Simulation summary

| Compound | Space group | System | Method | Remark | Result |
|---|---|---|---|---|---|
| orthorhombic ordered Si0.5Ge0.5 | Imm2, #44 | (010) face, H-capped slab of thickness 7.9 Å | PBE | - | electron affinity 3.40 eV |
| trigonal As2CaO6 | P-31m, #162 | - | PBEsol | - | volume 11.6 Å³/atom |
| cubic CuTe | Fm-3m, #225 | - | LDA | - | density of states within about 0.2 eV of the Fermi level 0.500 states/eV per atom; mean Fermi velocity 9.648 10⁵ m/s |
| IrNiCuAl3 | P4mm | (110) surface, 8.4 Å film | PBE | - | calculated band gap 0.00 eV |
| monoclinic CoNiSi4 | C2/m, #12 | (110) face, 10.8 Å slab | PBE+rVV10L | - | density of states within about 0.2 eV of the Fermi level 0.420 states/eV per atom |
| TaWS4 | - | sheet | r²SCAN | - | work function 6.00 eV |
| Si4C3Ge | Pmm2 | neutral Ge vacancy, 32-atom cell, from the pure elements | LDA | doubtful: it includes the strain energy of another functional's geometry | formation energy 0.33 eV |
| trigonal GaInSeTe | P3m1, #156 | - | SevenNet-0+D3(BJ) (machine-learned potential) | - | shear modulus (Hill average) 8.24 GPa; Young's modulus (Hill average) 22.31 GPa; elastic constant C11 48.52 GPa; elastic constant C12 23.33 GPa; elastic constant C13 12.97 GPa; elastic constant C33 37.14 GPa |
| monoclinic InO8ScTa2 | P2, #3 | - | RPBE | doubtful: it includes the strain energy of another functional's geometry | energy of mixing from InTaO4 and ScTaO4 in the P2/c structure 4.507 meV/atom |
| CoNi4Si10 | C2/m | (001) surface, 8.1 Å film | PBE | - | mean distance to the nearest neighbour 2.316 Å; distance between the film's outermost nuclei 7.176 Å; shortest distance between two atoms 2.290 Å |
| monoclinic MoSi6W2 | C2/m, #12 | (100) face, 3.9 Å slab | r²SCAN | - | density of states within about 0.2 eV of the Fermi level 0.781 states/eV per atom |
| monoclinic NbS6SnV | Cm, #8 | - | rev-vdW-DF2 | - | magnetic moment 0.09 μB/atom |